Simulation summary

Within r²SCAN, ordered Mg₀.₂₅Zn₀.₇₅O (space group Pmn2₁) is found to have an elastic constant C11 of 207 GPa, an elastic constant C12 of 122 GPa, an elastic constant C13 of 108 GPa, an elastic constant C22 of 206 GPa, an elastic constant C23 of 108 GPa and an elastic constant C33 of 205 GPa.
Within r2SCAN+rVV10 and r2SCAN, AgCd₂InS₄ (space group Cm) is found to have an elastic constant C46 of -0.5 GPa.
Within r2SCAN+rVV10 and r2SCAN, ordered Sn₀.₂₅Ge₀.₇₅S (space group Pm) is found to have an elastic constant C46 of 2.0 GPa.
Within r²SCAN, Sn2(PO4)Cl (space group Ama2) is found to have an elastic constant C44 of 20.2 GPa, an elastic constant C55 of 22.8 GPa and an elastic constant C66 of 15.0 GPa.
Within r²SCAN, Cu₂ZnSiTe₃S (space group Cm) is found to have an elastic constant C44 of 40.2 GPa, an elastic constant C55 of 41.4 GPa, an elastic constant C66 of 19.5 GPa, an elastic constant C15 of -0.8 GPa, an elastic constant C25 of -0.1 GPa and an elastic constant C35 of -1.0 GPa.
corkite (PbFe₃(PO₄)(SO₄)(OH)₆) was studied in r2SCAN+U and HSE06, where its elastic constant C11 equals 149 GPa, its elastic constant C12 equals 43.5 GPa, its elastic constant C13 equals 41.5 GPa, its elastic constant C33 equals 107 GPa, its elastic constant C44 equals 44.2 GPa and its elastic constant C14 equals -1.4 GPa.
Within r2SCAN+rVV10 and r2SCAN, CdZn₂Se₃ (space group Cc) is found to have an elastic constant C44 of 20.6 GPa, an elastic constant C55 of 19.9 GPa, an elastic constant C66 of 26.7 GPa, an elastic constant C15 of 9.5 GPa, an elastic constant C25 of -8.7 GPa and an elastic constant C35 of 0.2 GPa.
Ag₂In₂TeS₃ (space group C2) was studied in r2SCAN+rVV10 and r2SCAN, where its elastic constant C11 equals 74.2 GPa, its elastic constant C12 equals 49.0 GPa, its elastic constant C13 equals 44.5 GPa, its elastic constant C22 equals 63.0 GPa, its elastic constant C23 equals 50.7 GPa and its elastic constant C33 equals 75.3 GPa.
Within r2SCAN+U and HSE06, NiMnP₂O₇ (space group C2) is found to have an elastic constant C46 of 1.0 GPa.
Cd2Si2AsP3 (space group C2) was studied in r²SCAN, where its elastic constant C46 equals 1.1 GPa.
Ag₂InBSe₄ (space group I4̄) was studied in r²SCAN, where its elastic constant C16 equals -0.4 GPa.
Within PBEsol+U, NaEuAsS₄ (space group Ama2) is found to have an elastic constant C44 of 19.2 GPa, an elastic constant C55 of 15.1 GPa and an elastic constant C66 of 13.5 GPa.
CuAl₃As₂Se₂ (space group P4̄m2) was studied in r²SCAN, where its elastic constant C11 equals 136 GPa, its elastic constant C12 equals 31.7 GPa, its elastic constant C13 equals 56.8 GPa, its elastic constant C33 equals 104 GPa, its elastic constant C44 equals 47.0 GPa and its elastic constant C66 equals 24.2 GPa.
Within r2SCAN and HSE06, Cu₂VO₃(PO₄) (space group Cm) is found to have an elastic constant C46 of 21.6 GPa.
Within r2SCAN+rVV10 and r2SCAN, Sr₂ZnSb₂ (space group Cmc2₁) is found to have an elastic constant C11 of 87.3 GPa, an elastic constant C12 of 28.7 GPa, an elastic constant C13 of 27.5 GPa, an elastic constant C22 of 65.7 GPa, an elastic constant C23 of 27.2 GPa and an elastic constant C33 of 41.5 GPa.
Within r2SCAN+U and HSE06, Zn3MnFe8O16 (space group P-4m2) is found to have an elastic constant C11 of 291 GPa, an elastic constant C12 of 106 GPa, an elastic constant C13 of 148 GPa, an elastic constant C33 of 251 GPa, an elastic constant C44 of 91.4 GPa and an elastic constant C66 of 50.2 GPa.
Within r2SCAN+U and HSE06, CoMn₂SiO₄ (space group Cm) is found to have an elastic constant C44 of 23.3 GPa, an elastic constant C55 of 48.0 GPa, an elastic constant C66 of 43.4 GPa, an elastic constant C15 of -5.5 GPa, an elastic constant C25 of -2.9 GPa and an elastic constant C35 of 5.6 GPa.
Within r²SCAN, BiGaO₃ (space group R3c) is found to have an elastic constant C11 of 247 GPa, an elastic constant C12 of 126 GPa, an elastic constant C13 of 40.3 GPa, an elastic constant C33 of 183 GPa, an elastic constant C44 of 35.9 GPa and an elastic constant C14 of 36.7 GPa.
Within r2SCAN+U and HSE06, stillwellite-(Ce) (CeSiBO₅) is found to have an elastic constant C15 of 1.6 GPa.
MgZrRhAl (space group F4̄3m) was studied in r²SCAN, where its elastic constant C11 equals 176 GPa, its elastic constant C12 equals 112 GPa and its elastic constant C44 equals 91.5 GPa.
HgBeS2 (space group Pna21) was studied in r²SCAN, where its elastic constant C44 equals 30.5 GPa, its elastic constant C55 equals 28.0 GPa and its elastic constant C66 equals 34.3 GPa.
Within r²SCAN, K₃V₅O₁₄ (potassium pentavanadate) (space group P31m) is found to have an elastic constant C11 of 139 GPa, an elastic constant C12 of 74.8 GPa, an elastic constant C13 of 22.8 GPa, an elastic constant C33 of 26.7 GPa, an elastic constant C44 of 13.9 GPa and an elastic constant C15 of 0.4 GPa.
Bi₁₂MnO₂₀ (space group C2) was studied in r2SCAN+U and PBEsol+U, where its elastic constant C11 equals 88.1 GPa, its elastic constant C12 equals 19.6 GPa, its elastic constant C13 equals 50.6 GPa, its elastic constant C22 equals 108 GPa, its elastic constant C23 equals 34.0 GPa and its elastic constant C33 equals 104 GPa.
Within r²SCAN, Ag₄HgGe₂S₇ (space group Cc) is found to have an elastic constant C46 of 0.3 GPa.
Within r2SCAN+rVV10 and r2SCAN, Ba3As2P (space group P-62m) is found to have an elastic constant C11 of 60.1 GPa, an elastic constant C12 of 30.2 GPa, an elastic constant C13 of 27.5 GPa, an elastic constant C33 of 61.7 GPa and an elastic constant C44 of 24.9 GPa.
ordered Hg₀.₅Zn₀.₅Te (space group Cm) was studied in r2SCAN+rVV10 and r2SCAN, where its elastic constant C46 equals 5.7 GPa.
V₃WSe₈ (space group Cm) was studied in r2SCAN+U+rVV10 and PBEsol+U, where its elastic constant C11 equals 40.9 GPa, its elastic constant C12 equals 13.0 GPa, its elastic constant C13 equals 13.0 GPa, its elastic constant C22 equals 136 GPa, its elastic constant C23 equals 35.5 GPa and its elastic constant C33 equals 133 GPa.
SrAl₂O₄ (strontium monoaluminate) (space group C2) was studied in r²SCAN, where its elastic constant C46 equals 3.3 GPa.
ZnTeO₄ (space group Pnc2) was studied in r²SCAN, where its elastic constant C11 equals 273 GPa, its elastic constant C12 equals 105 GPa, its elastic constant C13 equals 84.1 GPa, its elastic constant C22 equals 250 GPa, its elastic constant C23 equals 138 GPa and its elastic constant C33 equals 292 GPa.
InGaTe₃ (space group Cc) was studied in r2SCAN+rVV10 and r2SCAN, where its elastic constant C46 equals -5.4 GPa.
BaTeS₃ (space group Pna2₁) was studied in r2SCAN+rVV10 and r2SCAN, where its elastic constant C11 equals 42.3 GPa, its elastic constant C12 equals 24.1 GPa, its elastic constant C13 equals 16.4 GPa, its elastic constant C22 equals 35.8 GPa, its elastic constant C23 equals 21.2 GPa and its elastic constant C33 equals 68.7 GPa.
Within r²SCAN, ordered Mg₀.₅Hg₀.₅S (space group R3m) is found to have an elastic constant C11 of 88.4 GPa, an elastic constant C12 of 48.4 GPa, an elastic constant C13 of 41.1 GPa, an elastic constant C33 of 91.7 GPa, an elastic constant C44 of 14.8 GPa and an elastic constant C14 of -7.7 GPa.